At the r2SCAN level, Ga substituting for Si (site 2 of 2) in ZrSiC2 (P3m1) (1 in 8) shows a substitution energy of 1.83 eV.
According to PBEsol, Sc substituting for V in VSiC2 (R3m) (1 in 7) has a substitution energy of -0.72 eV.
According to SevenNet-0 (machine-learned potential), N incorporated on the C sublattice (site 2 of 5) in 15R-silicon carbide (site fraction 1/20) has a substitution energy of -1.50 eV.
According to MACE-MPA-0 (machine-learned potential), Li substituting for Mg in InGaMgO4 (R3m) (1 in 4) has a substitution energy of 2.70 eV.